The reaction O-H* + Hf(NMe2)4 → O-Hf(NMe2)3* + HNMe2 (first ligand exchange) on amorphous InGaZnO₄ with 6.9 OH/nm² (1.16 nm² supercell) was studied in r²SCAN+rVV10 (remark: not checked against measurements; one patch of a glass that a learned potential made), where its E(separated products) − E(separated reactants) equals -1.57 eV, its E(separated products, best site found) − E(separated reactants) equals -2.52 eV, its reaction energy excluding product desorption (separated reactants to adsorbed products) equals -2.57 eV and its ΔE_des of the gaseous product equals 1.00 eV.

Within optB88-vdW//rev-vdW-DF2, the reaction BHI* → BH* + I* on Mo(321) (remark: not checked against measurements) is found to have an energy change of the surface reaction, each species adsorbed on its own of -1.56 eV.

Within ωB97M-V//r²SCAN+rVV10, the reaction [C4H9O3P]H* + MoO2Cl2 → [C4H9O3P]MoO2Cl* + HCl at a full inhibitor layer of butylphosphonic acid (bound by BuPO3H2 + OH* → PC4H10O3* + H2O; 3.4 per nm²) on native oxide of molybdenum, modeled as amorphous MoO₃ with 4.1 OH per nm² (surface cell area 1.46 nm²) (remark: not checked against measurements; a chelated product may be lower; one patch of a glass that a learned potential made) is found to have a reaction energy before product desorption, relative to the separated reactants of -0.39 eV and an E(separated products) − E(separated reactants) of -0.16 eV.

Within r²SCAN+rVV10//rev-vdW-DF2, the bond-breaking step that turns adsorbed CH₃CCH into adsorbed CH₃CC plus hydrogen adatom on Al/Co-terminated CoAl(110) (remark: not checked against measurements; the slab's lower magnetic state isn't used) is found to have an energy change of the surface reaction, each species adsorbed on its own of 0.15 eV.

the surface reaction CH₃CH₂O_ads → CH₃CHO_ads + H_ads on single-crystal Rh(111) was studied in RPBE//rev-vdW-DF2 (remark: not checked against measurements), where its energy change of the surface reaction, each species adsorbed on its own equals 0.02 eV.

Within ωB97M-V//r²SCAN+rVV10, the reaction Mo(CO)6 → Mo(CO)5* + CO on amorphous SiO₂ after drying, with exposed, strained Si and a free OH coverage of 1.4 per nm² (surface cell area 1.45 nm²) (remark: not checked against measurements; one patch of a glass that a learned potential made; the slab has a lower form) is found to have a reaction energy before product desorption, relative to the separated reactants of 0.11 eV, an E(separated products) − E(separated reactants) of 0.40 eV and a gaseous product desorption energy of 0.29 eV.

The etch step *Sn + *OH + HCl(g) → *Sn-Cl + H2O(g) (HCl turning OH into H2O) on hydroxylated rutile SnO2(110), with 4.7 terminal OH and 4.7 bridging OH per nm² (1.29 nm² supercell) was studied in HSE06-D3(BJ)//r²SCAN+rVV10 (remark: not checked against measurements; sensitive to the slab's thickness), where its energy of reaction between the separated reactants and the separated products equals -0.51 eV and its best-site net reaction energy including product desorption, relative to the separated reactants equals -0.51 eV.

The reaction [C2H3O2]* + HfCp(OMe)3 → OMe* + [C2H3O2]Hf(C5H5)(OMe)2 (HfCp(OMe)3 = (cyclopentadienyl)trimethoxohafnium) at a full inhibitor layer of acetic acid (bound by AcOH + NH2* → C2H3O2* + NH3; 4.3 per nm²) on amorphous Si3N4 with 4.3 NH2 and 4.3 NH per nm² (1.16 nm² cell) was studied in r²SCAN+rVV10 (remark: not checked against measurements; its edge-sharing tetrahedra may be unusually reactive; one patch of a glass that a learned potential made; the slab has a lower form), where its E(separated products) − E(separated reactants) equals -0.38 eV.